Calculations on the (0 0 1) surface plane of HfPdAu2 intermetallic [Pmmn] (20.0 Å film) with DFT-r2SCAN yield a near-Fermi-level density of states (DOS, window half-width ≈ 0.2 eV) of 0.434 states/eV per atom.